Computed values

Calculations on tetragonal Pb₃SiO₅ (I4/mcm, no. 140) (using the Ba₃SiO₅ cell parameters) with HSE06 hybrid DFT (remark: doubtful: two programs disagree under PBEsol) yield an average distance from the Pb site to its first coordination shell of 2.928 angstrom.
Calculations on trigonal Ta₂SrPb₃O₉ (P3̄m1, no. 164) with HSE06 hybrid DFT (remark: doubtful: two programs disagree under PBEsol) yield an average distance from the Pb site to its first coordination shell of 2.828 angstrom.
With r2SCAN meta-GGA, we obtain for monoclinic PbSi₃C₂Ge₂ (Cm, no. 8) (at 1.5 GPa) (remark: doubtful) an average distance from the Pb site to its first coordination shell of 2.676 angstrom.
With r2SCAN meta-GGA, we obtain for Rb2Pb3Te5 (C2/m) an average distance from the Pb site to its first coordination shell of 3.108 angstrom.